Simulation summary

AlBN₂, 2D form by LDA → mean in-plane stiffness (2D Young's modulus) 156.3 N/m
B₆N₅P, 2D form by PBEsol → mean in-plane stiffness (2D Young's modulus) 233.7 N/m
AlIn₅S₂Se₃Te, 2D form by PBEsol → mean in-plane stiffness (2D Young's modulus) 52.17 N/m
Cl₂Pb, 2D form by PBEsol → mean in-plane stiffness (2D Young's modulus) 15.81 N/m
Se₃Te₃TiW₂, 2D form by PET-OMat-S (machine-learned potential) → mean in-plane stiffness (2D Young's modulus) 60.54 N/m
PbSnS2, sheet by r2SCAN → mean in-plane stiffness (2D Young's modulus) 49.85 N/m
NbS₈Sn₃, 2D form by PBEsol → mean in-plane stiffness (2D Young's modulus) 60.24 N/m
BP, 2D form by PET-MAD-S 1.6 (machine-learned potential) → mean in-plane stiffness (2D Young's modulus) 142.4 N/m
Ga₂In₂Se₃Te, 2D form by PET-MAD-S 1.6 (machine-learned potential) → mean in-plane stiffness (2D Young's modulus) 55.72 N/m, E_mix (reference: InGaSe₂ and InGaTe₂ sheets of the same type) -3.553 meV per atom
Se₂W, 2D form by Stillinger-Weber (force field) → mean in-plane stiffness (2D Young's modulus) 125.8 N/m
Al₂I₂P₂Zn, 2D form by PET-MAD-S 1.6 (machine-learned potential) → mean in-plane stiffness (2D Young's modulus) 29.80 N/m
H₂MnO₂, 2D form by PBEsol → mean in-plane stiffness (2D Young's modulus) 45.36 N/m, largest local magnetic moment (spin contribution) 4.147 μB